{"formula": "BaCu2In", "sg": "R-3m", "xc": "HSE", "D(E) averaged from about 0.4 eV below to about 0.4 eV above EF [states/eV per atom]": 0.440}
{"formula": "CsGeBiBr6", "sg": "P312", "case": "(11-20) surface, 7.3 Å film", "xc": "HSE12s", "remark": "doubtful: it includes the strain energy of another functional's geometry", "surface formation energy [J/m²]": 0.06}
{"formula": "CaLaCuTe3", "sg": "P21/m", "case": "(010) surface, 8.6 Å film", "xc": "HSE", "calculated lowest direct bandgap [eV]": 2.072}
{"formula": "Y4PtSe2S", "sg": "P2/m", "case": "neutral missing sulfur atom (V_S), supercell of 32 atoms", "xc": "r²SCAN", "D(E) averaged from about 0.4 eV below to about 0.4 eV above EF [states/eV per atom]": 0.596}
{"formula": "In2GaAs2Sb", "sg": "P1", "case": "substitutional tin impurity at the gallium site (Sn_Ga) (next to 3 As and 1 Sb), substitution level 1/6", "xc": "r²SCAN", "lattice constant a [Å]": 4.386, "lattice parameter b [Å]": 8.657, "cell parameter along the c axis [Å]": 9.711, "average distance from the dopant site to its 4 nearest neighbors [Å]": 2.752, "per-atom volume change ΔV/V0 [%]": 1.764}
{"formula": "MoPt", "sg": "P4/mmm", "expt.": "MoPt (phase not stated): density = 15.7 g/cm³ (approximate)", "xc": "r²SCAN", "lattice constant a [Å]": 2.706, "cell parameter along the c axis [Å]": 4.137, "volumetric mass density [g/cm3]": 15.95, "mean distance to the closest neighbouring atom [Å]": 2.706, "minimum nearest-neighbour distance [Å]": 2.706}
{"formula": "cubic ReO3", "case": "substitutional bromine impurity at the oxygen site (Br_O), substitution level 1/24", "xc": "r²SCAN", "D(E) averaged from about 0.4 eV below to about 0.4 eV above EF [states/eV per atom]": 0.250}
{"formula": "Y5Sc3As2P6", "sg": "R-3m", "xc": "PET-OMAD-S (machine-learned potential)", "single-crystal elastic constant C44 [GPa]": 74.70, "largest normal-mode wavenumber at the simulation cell's Brillouin-zone center [1/cm]": 333.4, "Y5Sc3As8–Y5Sc3P8 mixing energy (R-3m endmembers as reference) [meV atom⁻¹]": 1.448, "Poisson's ratio (Voigt–Reuss–Hill average)": 0.240, "longitudinal sound velocity vl (polycrystalline) [km s⁻¹]": 6.011, "transverse sound velocity vt of the polycrystalline aggregate [km s⁻¹]": 3.517}
{"formula": "MoCo3Si5", "sg": "I-4m2", "xc": "HSE", "D(E) averaged from about 0.4 eV below to about 0.4 eV above EF [states/eV per atom]": 0.195}
{"formula": "PdSe6I2", "sg": "P-1", "case": "freestanding sheet, number of layers: 3", "xc": "HSE06+D3", "electron affinity χ [eV]": 4.39}
{"formula": "Ba2NF", "sg": "R-3m", "case": "(10-10) surface, 3.4 Å film", "xc": "r²SCAN", "E_vac − E_VBM [eV]": 1.45}
{"formula": "MoW3ReS9Te", "sg": "Cm", "xc": "rVV10", "D(E) averaged from about 0.4 eV below to about 0.4 eV above EF [states/eV per atom]": 0.387, "spin polarization P close to the Fermi level [%]": 7.39, "maximum local spin moment [Bohr magnetons]": 0.431, "Mo4ReS9Te–W4ReS9Te mixing energy (Cm endmembers as reference) [meV atom⁻¹]": 1.903}
{"formula": "Zr3O", "sg": "P6322", "case": "(11-20) surface, 14.0 Å film", "xc": "BEEF-vdW", "D(E) averaged from about 0.2 eV below to about 0.2 eV above EF [states/eV per atom]": 0.847}
{"formula": "La8As3PSe4", "sg": "R-3m", "xc": "r2SCAN+D4+SOC", "D(E) averaged from about 0.4 eV below to about 0.4 eV above EF [states/eV per atom]": 0.421}
{"formula": "TlCdSbCl6(11-20)", "sg": "P312", "case": "film thickness 3.4 Å", "xc": "r²SCAN", "surface formation energy [J/m²]": 0.20}
{"formula": "RhPd2In6", "sg": "P-3m1", "xc": "PET-OMat-S (machine-learned potential)", "volume [Å³/atom]": 22.4}